Calculated properties

With DFT (PBEsol), we obtain for GaB4P4Sb [I-4] a CBM effective mass of 0.31 m_0.
With r2SCAN+D3(BJ), we obtain for monoclinic Sc₂SbAsS₆ [Pm] a CBM effective mass of 0.73 m_0.
With DFT (r2SCAN), we obtain for monoclinic Zr₂GeSiO₈ [P2/m] a CBM effective mass of 0.52 m_0.
Calculations on triclinic ScPS₄ [P-1] with HISS yield a CBM effective mass of 0.98 m_0.
Calculations on monoclinic GaAl₃AsPSb₂ [Cm] with WC yield a CBM effective mass of 0.12 m_0.
With DFT-LDA, we obtain for monoclinic Al₃AsP₂ [Cc] (remark: doubtful) a CBM effective mass of 0.31 m_0.
Calculations on cubic Ba₂MgSeO₆ [Fm-3m] with DFT-LDA yield a CBM effective mass of 0.30 m_0.
With DFT (PBEsol), we obtain for rhombohedral SrBi₂HfO₆ [R3] a CBM effective mass of 0.87 m_0.
Calculations on rhombohedral AgSnCl₃ [R-3] with DFT (PBEsol) yield a CBM effective mass of 0.61 m_0.
Calculations on a freestanding sheet of rhombohedral ZrTeHI [R3m] (thickness 1 layer) with rVV10 yield a CBM effective mass of 1.44 m_0.
With vdW-DF2, we obtain for monoclinic Y₂TaNbN₄O₂ [C2] a CBM effective mass of 0.60 m_0.
Calculations on InGa5Se5S [Cm] with rVV10 yield a CBM effective mass of 0.07 m_0.
Calculations on a freestanding sheet of monoclinic CaSb₂O₄ [C2/m] (thickness 1 layer) with r2SCAN+D3(BJ) yield a CBM effective mass of 1.32 m_0.
Calculations on orthorhombic Cs₂KMoBr₃Cl₃ [Fmm2] with DFT-LDA yield a CBM effective mass of 1.77 m_0.
With HISS, we obtain for rhombohedral Bi₂Te₃ [R3m] a CBM effective mass of 0.12 m_0. When Bi2Te3 (tetradymite, R-3m) is measured, the electron mass is 0.58 m_e (density-of-states).
Calculations on a sheet of CaCdI4 [C2/m] (1 layer) with r2SCAN+D3(BJ) yield a CBM effective mass of 0.45 m_0.
With vdW-DF-cx+U, we obtain for CoSeBr [C2/m] (remark: doubtful) a CBM effective mass of 0.52 m_0.
With BLYP+D3, we obtain for monoclinic LiN₃ [C2/m] a CBM effective mass of 1.41 m_0.
With PBEsol+D3(BJ), we obtain for monoclinic Ga₃Al₂NP₄ [Cm] a CBM effective mass of 0.14 m_0.
Calculations on trigonal MnCr₂O₈ [P-3] with r2SCAN+rVV10 (remark: doubtful) yield a CBM effective mass of 2.78 m_0.
With DFT-LDA, we obtain for YScInN3 [P4/nmm] a CBM effective mass of 0.34 m_0.
Calculations on rhombohedral CoO₈Cl₂ [R-3] with HISS (remark: doubtful: differences from other cells or methods may come from unequal k-meshes, smearings or other settings) yield a CBM effective mass of 9.00 m_0.
Calculations on RbK2P [Fm-3m] with DFT (PBEsol) yield a CBM effective mass of 0.15 m_0.
Calculations on trigonal HgMg₂Se₂Te [P3m1] with hybrid DFT (HSE06) yield a CBM effective mass of 0.13 m_0.